compound  symmetry  theory  result
tetragonal Ag1 Cu1 Se4 Tl2  I-42m  PET-OMat-S (machine-learned potential)  elastic modulus C44 22.58 GPa; maximum phonon frequency at Γ (simulation cell) 178.5 cm⁻¹; VRH Poisson's ratio 0.342; longitudinal sound velocity v_l (polycrystalline) 3.128 km s⁻¹; transverse sound velocity v_t of the polycrystalline aggregate 1.534 km s⁻¹; elastic-constant Debye temperature T_D 168.2 K
tetragonal Nb1 O5 V1  P4/nmm  CHGNet 0.3.0 (machine-learned potential)  elastic modulus C44 21.57 GPa; VRH Poisson's ratio 0.321; longitudinal sound velocity v_l (polycrystalline) 5.115 km s⁻¹; transverse sound velocity v_t of the polycrystalline aggregate 2.626 km s⁻¹; elastic-constant Debye temperature T_D 361.2 K
rhombohedral La2 N1 Sn1  R-3m  SevenNet-l3i5 (machine-learned potential)  elastic modulus C44 40.00 GPa; VRH Poisson's ratio 0.338; longitudinal sound velocity v_l (polycrystalline) 4.109 km s⁻¹; transverse sound velocity v_t of the polycrystalline aggregate 2.035 km s⁻¹; elastic-constant Debye temperature T_D 233.7 K
YScCS  P-6m2  PET-OMAD-S (machine-learned potential)  elastic modulus C44 86.24 GPa; VRH Poisson's ratio 0.214; longitudinal sound velocity v_l (polycrystalline) 7.100 km s⁻¹; transverse sound velocity v_t of the polycrystalline aggregate 4.281 km s⁻¹; elastic-constant Debye temperature T_D 551.2 K
tetragonal La2 Ru1 Sr1 Y1  P4/mmm  MACE-MPA-0 (machine-learned potential)  elastic modulus C44 17.23 GPa; VRH Poisson's ratio 0.319; longitudinal sound velocity v_l (polycrystalline) 3.741 km s⁻¹; transverse sound velocity v_t of the polycrystalline aggregate 1.929 km s⁻¹; elastic-constant Debye temperature T_D 195.0 K
CoRh2Ir  I-4m2  SevenNet-l3i5 (machine-learned potential)  elastic modulus C44 136.5 GPa; VRH Poisson's ratio 0.337; longitudinal sound velocity v_l (polycrystalline) 5.131 km s⁻¹; transverse sound velocity v_t of the polycrystalline aggregate 2.547 km s⁻¹; elastic-constant Debye temperature T_D 357.4 K
tetragonal Sb1 Ta1 Zn2  I-4m2  MACE-MPA-0 (machine-learned potential)  elastic modulus C44 71.68 GPa; VRH Poisson's ratio 0.322; longitudinal sound velocity v_l (polycrystalline) 4.518 km s⁻¹; transverse sound velocity v_t of the polycrystalline aggregate 2.314 km s⁻¹; elastic-constant Debye temperature T_D 300.6 K
trigonal Ca3 S2 Se1  P-3m1  PET-MAD-S 1.6 (machine-learned potential)  elastic modulus C44 44.99 GPa; VRH Poisson's ratio 0.220; longitudinal sound velocity v_l (polycrystalline) 5.995 km s⁻¹; transverse sound velocity v_t of the polycrystalline aggregate 3.591 km s⁻¹; elastic-constant Debye temperature T_D 409.0 K
tetragonal Cd2 Cs1 Mg2 P3  P4mm  PET-OMat-S (machine-learned potential)  elastic modulus C44 9.00 GPa; VRH Poisson's ratio 0.256; longitudinal sound velocity v_l (polycrystalline) 3.650 km s⁻¹; transverse sound velocity v_t of the polycrystalline aggregate 2.092 km s⁻¹; elastic-constant Debye temperature T_D 233.0 K
tetragonal Ag2 Sc1 Si2  I4/mmm  SevenNet-l3i5 (machine-learned potential)  elastic modulus C44 18.59 GPa; VRH Poisson's ratio 0.408; longitudinal sound velocity v_l (polycrystalline) 4.666 km s⁻¹; transverse sound velocity v_t of the polycrystalline aggregate 1.836 km s⁻¹; elastic-constant Debye temperature T_D 236.8 K
tetragonal Al4 Co5 Ge1  P4/mmm  MACE-MPA-0 (machine-learned potential)  elastic modulus C44 124.1 GPa; VRH Poisson's ratio 0.276; longitudinal sound velocity v_l (polycrystalline) 6.939 km s⁻¹; transverse sound velocity v_t of the polycrystalline aggregate 3.859 km s⁻¹; elastic-constant Debye temperature T_D 564.9 K
cubic Na2 P1 Rb1  Fm-3m  PBEsol  elastic modulus C44 8.75 GPa
tetragonal Ge1 Ni2 Pd1  P4/mmm  MACE-MPA-0 (machine-learned potential)  elastic modulus C44 95.94 GPa; VRH Poisson's ratio 0.315; longitudinal sound velocity v_l (polycrystalline) 5.436 km s⁻¹; transverse sound velocity v_t of the polycrystalline aggregate 2.825 km s⁻¹; elastic-constant Debye temperature T_D 403.5 K
rhombohedral Cu4 Ru1  R-3m  MACE-MPA-0 (machine-learned potential)  elastic modulus C44 50.87 GPa; VRH Poisson's ratio 0.335; longitudinal sound velocity v_l (polycrystalline) 4.947 km s⁻¹; transverse sound velocity v_t of the polycrystalline aggregate 2.466 km s⁻¹; elastic-constant Debye temperature T_D 354.9 K
LiIrTe2  P-3m1  PBEsol  elastic modulus C44 37.26 GPa; VRH Poisson's ratio 0.224; longitudinal sound velocity v_l (polycrystalline) 3.419 km s⁻¹; transverse sound velocity v_t of the polycrystalline aggregate 2.038 km s⁻¹; elastic-constant Debye temperature T_D 243.2 K
HgCd4STe4  R3m  Stillinger-Weber (force field)  elastic modulus C44 19.04 GPa; VRH Poisson's ratio 0.301; longitudinal sound velocity v_l (polycrystalline) 3.452 km s⁻¹; transverse sound velocity v_t of the polycrystalline aggregate 1.842 km s⁻¹; elastic-constant Debye temperature T_D 193.1 K
tetragonal Cu1 Ru2 Zn1  P4mm  PET-MAD-S 1.6 (machine-learned potential)  elastic modulus C44 126.4 GPa; VRH Poisson's ratio 0.305; longitudinal sound velocity v_l (polycrystalline) 5.239 km s⁻¹; transverse sound velocity v_t of the polycrystalline aggregate 2.775 km s⁻¹; elastic-constant Debye temperature T_D 392.1 K
rhombohedral Lu1 N2 Sc1  R3m  PET-MAD-S 1.6 (machine-learned potential)  elastic modulus C44 159.9 GPa; VRH Poisson's ratio 0.161; longitudinal sound velocity v_l (polycrystalline) 6.795 km s⁻¹; transverse sound velocity v_t of the polycrystalline aggregate 4.321 km s⁻¹; elastic-constant Debye temperature T_D 615.1 K
tetragonal Sr2 Zn1  I4/mmm  HSE06  elastic modulus C44 11.17 GPa; VRH Poisson's ratio 0.203; longitudinal sound velocity v_l (polycrystalline) 3.156 km s⁻¹; transverse sound velocity v_t of the polycrystalline aggregate 1.928 km s⁻¹; elastic-constant Debye temperature T_D 187.2 K
rhombohedral ordered Ga₀.₂₅Al₀.₇₅P₀.₇₅Sb₀.₂₅  R3m  GFN1-xTB (tight binding)  elastic modulus C44 28.07 GPa; VRH Poisson's ratio 0.304; Vickers hardness predicted by an empirical model 4.838 GPa; longitudinal sound velocity v_l (polycrystalline) 5.806 km s⁻¹; transverse sound velocity v_t of the polycrystalline aggregate 3.080 km s⁻¹; elastic-constant Debye temperature T_D 363.3 K
hexagonal Cu1 Zn6 Zr2  P6/mmm  PET-OMAD-S (machine-learned potential)  elastic modulus C44 31.89 GPa; VRH Poisson's ratio 0.324; longitudinal sound velocity v_l (polycrystalline) 4.463 km s⁻¹; transverse sound velocity v_t of the polycrystalline aggregate 2.278 km s⁻¹; elastic-constant Debye temperature T_D 305.6 K
rhombohedral O9 Sc4 Sr3  R-3m  SevenNet-0 (machine-learned potential)  elastic modulus C44 40.77 GPa; maximum phonon frequency at Γ (simulation cell) 736.8 cm⁻¹; VRH Poisson's ratio 0.289; longitudinal sound velocity v_l (polycrystalline) 6.826 km s⁻¹; transverse sound velocity v_t of the polycrystalline aggregate 3.716 km s⁻¹; elastic-constant Debye temperature T_D 510.2 K
hexagonal In1 Pb1 Sb1  P6₃mc  PBEsol  elastic modulus C44 29.22 GPa; VRH Poisson's ratio 0.291; longitudinal sound velocity v_l (polycrystalline) 2.722 km s⁻¹; transverse sound velocity v_t of the polycrystalline aggregate 1.478 km s⁻¹; elastic-constant Debye temperature T_D 157.2 K
tetragonal La2 N1 Ni1 Pt1  P4/mmm  PET-OMat-S (machine-learned potential)  elastic modulus C44 19.64 GPa; VRH Poisson's ratio 0.368; longitudinal sound velocity v_l (polycrystalline) 3.988 km s⁻¹; transverse sound velocity v_t of the polycrystalline aggregate 1.821 km s⁻¹; elastic-constant Debye temperature T_D 225.8 K